First-principles data

Formula & Symmetry & Case & Method & Remark & (PF/τ)_max (300 K) [×10¹⁰ W/(m K² s)] & (PF/τ)_max (600 K) [×10¹⁰ W/(m K² s)] & (PF/τ)_max (900 K) [×10¹⁰ W/(m K² s)] \\
\hline
ammonium trifluoroberyllate (NH$_4$BeF$_3$) & P2$_1$/c & negative charge carriers (e⁻) & HSE06 with spin–orbit coupling & - & 3.3 & 9.5 & 17 \\
ScRhTe & F$\bar{4}$3m & holes & r²SCAN with spin–orbit coupling & The undoped crystal's own electrons and holes change the coefficient by 10 μV/K or more up to 10¹⁹ per cm³ at 900 K, and the second set's often at heavier doping and lower temperature too. Those values hang on the gap, and on giving electrons and holes the same relaxation time. r2SCAN usually makes a gap too narrow. HSE06 gives these bands a gap of 0.91 eV & 5.9 & 22 & 44 \\
NiHf2S4 & Cm & holes & r²SCAN with spin–orbit coupling & The undoped crystal's own electrons and holes change the coefficient by 10 μV/K or more up to 10¹⁸ per cm³ at 300 K, up to 10¹⁹ at 600 K and up to 10²⁰ at 900 K, and the second set's often at heavier doping and lower temperature too. Those values, of which some even have their sign reversed, hang on the gap, and on giving electrons and holes the same relaxation time. r2SCAN usually makes a gap too narrow. HSE06 gives these bands a gap of 0.88 eV & 5.0 & 18 & 32 \\
elpasolite-type (NH$_4$)$_2$NaInF$_6$ & - & negative charge carriers (e⁻) & HSE06 with spin–orbit coupling & - & 3.1 & 8.6 & 15 \\